Simulation summary

We ran r2SCAN+rVV10 on the (10-10) surface of LiBaSb (P63/mmc) (ending in half a plane of Ba over LiSb, from the bulk band edges) and found that its VBM depth below vacuum is 2.94 eV.
We ran DD-RSH-CAM on a vacancy on the iodine sublattice in C₁₀H₁₄Cu₂I₂N₄Se₂ (P2₁/c, no. 14) and found that its (+/0) charge transition level above the VBM is 2.99 eV, its (+/0) charge transition level below the CBM is 1.95 eV, its (0/-) charge transition level above the VBM is 3.72 eV and its (0/-) charge transition level below the CBM is 1.22 eV.